formula; space group; theory; result; observed
Hf₁₅SbN₈; Imm2, No. 44; r²SCAN; "D_calc 12.93 g/cc; formation energy ΔE_cp relative to the most competing phases 218 meV/atom; crystal binding energy relative to isolated atoms 6.87 eV atom⁻¹; Fermi-level density of states 0.47 per eV per atom"; -
weberite-type Y₃TaO₇; C222₁, No. 20; r²SCAN; "D_calc 6.35 g/cc; formation energy ΔE_cp relative to the most competing phases -12 meV/atom; crystal binding energy relative to isolated atoms 7.37 eV atom⁻¹"; -
HfSnS₃; Pnma, No. 62; r2SCAN+rVV10; "D_calc 5.52 g/cc; formation energy ΔE_cp relative to the most competing phases -12 meV/atom; crystal binding energy relative to isolated atoms 5.18 eV atom⁻¹"; density 5.578 g/cm³ (orthorhombic, calculated from X-ray cell)
LiScSi₂O₆; C2/c, No. 15; r2SCAN+rVV10; "D_calc 3.10 g/cc; formation energy ΔE_cp relative to the most competing phases -8 meV/atom; crystal binding energy relative to isolated atoms 6.45 eV atom⁻¹"; -
Bi₃O₄Cl; C2/c, No. 15; r²SCAN; "D_calc 7.90 g/cc; formation energy ΔE_cp relative to the most competing phases 2 meV/atom; crystal binding energy relative to isolated atoms 3.79 eV atom⁻¹"; -
Nb₂ReB₂; P4/mbm, No. 127; r²SCAN; "D_calc 10.90 g/cc; formation energy ΔE_cp relative to the most competing phases -36 meV/atom; crystal binding energy relative to isolated atoms 7.29 eV atom⁻¹; Fermi-level density of states 0.31 per eV per atom"; -
Mg2PdAl3; R-3m; r²SCAN; "D_calc 3.81 g/cc; formation energy ΔE_cp relative to the most competing phases 36 meV/atom; crystal binding energy relative to isolated atoms 3.42 eV atom⁻¹; Fermi-level density of states 0.34 per eV per atom"; -
EuRuIn₅; P4/mmm, No. 123; r²SCAN; "D_calc 8.32 g/cc; formation energy ΔE_cp relative to the most competing phases 42 meV/atom; crystal binding energy relative to isolated atoms 3.30 eV atom⁻¹; Fermi-level density of states 0.56 per eV per atom"; -
Mg₁₄ZrCd; P-6m2, No. 187; r²SCAN; "D_calc 2.54 g/cc; formation energy ΔE_cp relative to the most competing phases 23 meV/atom; crystal binding energy relative to isolated atoms 1.92 eV atom⁻¹; Fermi-level density of states 0.43 per eV per atom"; -
PbC2O4; P-1; r2SCAN+rVV10; "D_calc 5.47 g/cc; formation energy ΔE_cp relative to the most competing phases 70 meV/atom; crystal binding energy relative to isolated atoms 5.59 eV atom⁻¹"; -
CoPd₃Si₈; Pm-3m, No. 221; r²SCAN; "D_calc 5.58 g/cc; formation energy ΔE_cp relative to the most competing phases 136 meV/atom; crystal binding energy relative to isolated atoms 4.75 eV atom⁻¹; Fermi-level density of states 0.20 per eV per atom"; -
Ni₃Zn₂₂; C2/m, No. 12; r²SCAN; "D_calc 7.88 g/cc; formation energy ΔE_cp relative to the most competing phases -2 meV/atom; crystal binding energy relative to isolated atoms 1.97 eV atom⁻¹; Fermi-level density of states 0.16 per eV per atom"; -